First-principles data

Within ωB97M-V//ωB97X-D3(BJ), gaseous MoBr5⁺ (singlet, cation of: molybdenum pentabromide) (remark: a ground state's spin is unsure) is found to have a ΔE_elec(triplet − singlet) of 0.06 eV. Within B2GP-PLYP-D3(BJ)//ωB97X-D3(BJ), gaseous MoH(CO)3⁺ (singlet, cation of: tricarbonylhydridomolybdenum) is found to have a ΔE_elec(triplet − singlet) of 0.52 eV. Within ωB97M-V//ωB97X-D3(BJ), gaseous Rh(NMe2)2⁺ (singlet, cation of: bis(dimethylamido)rhodium) (remark: a ground state's spin is unsure; spin-contaminated) is found to have a ΔE_elec(triplet − singlet) of 0.10 eV and a quintet energy relative to the singlet without ZPE or thermal corrections of 0.26 eV. gaseous Zr(MeCp)2(OMe)⁻ (singlet, anion of: methoxobis(methylcyclopentadienyl)zirconium) was studied in ωB97M-V//ωB97X-D3(BJ) (remark: more diffuse functions might bind the anion more), where its ΔE_elec(triplet − singlet) equals 0.34 eV. Within r2SCAN-D4//ωB97X-D3(BJ), gaseous Rh(CO)(PH3)⁺ (singlet, cation of: carbonyl(phosphine)rhodium) (remark: a ground state's spin is unsure) is found to have a ΔE_elec(triplet − singlet) of 0.38 eV. Within PBE0-D3(BJ)//ωB97X-D3(BJ), gaseous Rh(O2CH)2⁻ (singlet, anion of: bis(formato)rhodium) is found to have a ΔE_elec(triplet − singlet) of 0.10 eV. gaseous HfMe⁺ (singlet, cation of: methylhafnium) was studied in ωB97M-V//ωB97X-D3(BJ) (remark: spin-contaminated), where its ΔE_elec(triplet − singlet) equals 0.41 eV. gaseous LaBr (name: lanthanum monobromide) was studied in B2GP-PLYP-D3(BJ)//ωB97X-D3(BJ) (remark: a ground state's spin is unsure), where its ΔE_elec(triplet − singlet) equals 0.09 eV. Within B2GP-PLYP-D3(BJ)//ωB97X-D3(BJ), gaseous MoCp2Br⁻ (singlet, anion of: bromobis(cyclopentadienyl)molybdenum) is found to have a ΔE_elec(triplet − singlet) of 0.72 eV. Within B2GP-PLYP-D3(BJ)//ωB97X-D3(BJ), gaseous Cu(OAc)2⁺ (singlet, cation of: bis(acetato)copper) is found to have a ΔE_elec(triplet − singlet) of 1.34 eV. Within r2SCAN-D4//ωB97X-D3(BJ), gaseous Mo(allyl)(CO)2⁻ (singlet, anion of: (allyl)dicarbonylmolybdenum) is found to have a ΔE_elec(triplet − singlet) of 0.25 eV. gaseous Nb(NtBu)F2⁻ (singlet, anion of: (tert-butylimido)difluoroniobium) was studied in PBE0-D3(BJ)//ωB97X-D3(BJ), where its ΔE_elec(triplet − singlet) equals 0.14 eV. Within PBE0-D3(BJ)//ωB97X-D3(BJ), gaseous NbF4⁻ (singlet, anion of: niobium tetrafluoride) is found to have a ΔE_elec(triplet − singlet) of 0.20 eV. Within B2GP-PLYP-D3(BJ)//ωB97X-D3(BJ), gaseous Ir(CO)2⁺ (singlet, cation of: dicarbonyliridium) (remark: a ground state's spin is unsure; the ion may have a lower form) is found to have a ΔE_elec(triplet − singlet) of 0.38 eV. gaseous WCp(CO)2⁺ (singlet, cation of: dicarbonyl(cyclopentadienyl)tungsten) was studied in PBE0-D3(BJ)//ωB97X-D3(BJ) (remark: a ground state's spin is unsure), where its ΔE_elec(triplet − singlet) equals 0.01 eV and its quintet energy relative to the singlet without ZPE or thermal corrections equals 0.40 eV. gaseous TaS2⁻ (singlet, anion of: tantalum disulfide) was studied in r2SCAN-D4//ωB97X-D3(BJ), where its ΔE_elec(triplet − singlet) equals 0.10 eV.